normal spinel Mg2SnO4 (Fd-3m)
functional: DFT (r2SCAN)
net magnetic moment μ: 0.0 μB per atom

Mn1 O4 Rb2 V1 (I4̄)
functional: DFT (r2SCAN)
theoretical lowest direct bandgap: 0.70 eV

Cl3 K1 Sn1 Sr3 (Pm3̄m)
functional: HSEsol
atomic volume: 32 Å³/atom

B33 ZrPd, (001) surface
functional: DFT (r2SCAN)
γ_surf: 1.8 J/m²

Bi1 Fe1 O6 Ra2 (Fm3̄m)
functional: r2SCAN+U
formation energy per atom: -2.1 eV per atom

Cr3 S8 (R3̄)
functional: DFT (r2SCAN)
ρ: 3.56 g/cm^3
E_hull (compound itself excluded from the hull): 63 meV per atom
energy of cohesion: 3.75 eV per atom

YTeI (Pmmn), gap: HSE06, wavelength: 589, thickness: 500
functional: r2SCAN with independent particles and HSE06's gap, at 589 nm
optical constant n at 589 nm: 2.75
Δn at 589 nm: 0.400

TlPO3 (P-31c)
functional: r2SCAN+rVV10
formation energy per atom: -1.8 eV per atom